Simulation summary

Calculations on La3BiSe2 (P-3m1) with SevenNet-l3i5 (machine-learned potential) yield a bulk modulus of 61 GPa.